Calculated properties

CuHg2AsI2 (I-42d), temperature: 600 by PET-MAD, anharmonic (SCPH), on a structure that the potential relaxed and DFT didn't → minimum static SCPH frequency in the supercell at 600 K with a machine-learning interatomic potential -6 cm⁻¹, SCPH static frequency of the lowest cell-doubling phonon at 600 K with an MLIP -6 cm⁻¹, static frequency of the lowest-lying zone-centre optic mode at 600 K by SCPH with a machine-learning interatomic potential 15 cm⁻¹, lowest static optical phonon frequency at Γ, if that mode is polar (SCPH, ML potential, 600 K) 15 cm⁻¹, SCPH anharmonicity parameter σ at T = 600 K with quantum nuclear motion, using a machine-learning interatomic potential 0.48, SCPH atomic volume at 600 K using a machine learning interatomic potential 32.87 A^3/atom